First-principles data

1. orthorhombic lutetium tantalum oxide Lu$_3$TaO$_7$ (C222$_1$, No. 20): DFT (r2SCAN) avg. Bader charge (Lu) 2.23 e, avg. Bader charge (Ta) 3.04 e, avg. Bader charge (O) -1.39 e
2. monoclinic Na3 Sb1 Sc2 Te6 (C2/m, No. 12): r2SCAN+rVV10 avg. Bader charge (Na) 0.85 e, avg. Bader charge (Sc) 1.72 e, avg. Bader charge (Sb) 0.76 e, avg. Bader charge (Te) -1.12 e
3. Ru2PtGa3 (Cmmm): DFT (r2SCAN) avg. Bader charge (Ru) -0.56 e, avg. Bader charge (Pt) -0.92 e, avg. Bader charge (Ga) 0.68 e
4. Ta2Te (P4/nmm): r2SCAN+rVV10 avg. Bader charge (Ta) 0.35 e, avg. Bader charge (Te) -0.71 e
5. La3CBr5 (P-1): r2SCAN+rVV10 avg. Bader charge (La) 1.70 e, avg. Bader charge (C) -1.43 e, avg. Bader charge (Br) -0.73 e
6. TiCrP (Pnma): DFT (r2SCAN) avg. Bader charge (Ti) 1.33 e, avg. Bader charge (Cr) 0.46 e, avg. Bader charge (P) -1.79 e
7. monoclinic Cr1 Ge1 Se4 (C2/m, No. 12): r2SCAN+rVV10 avg. Bader charge (Cr) 1.22 e, avg. Bader charge (Ge) 1.00 e, avg. Bader charge (Se) -0.56 e
8. tetragonal silver bismuth fluoride Ag$_5$BiF$_8$ (I$\bar{4}$m2, No. 119): DFT (r2SCAN) avg. Bader charge (Ag) 0.75 e, avg. Bader charge (Bi) 2.28 e, avg. Bader charge (F) -0.75 e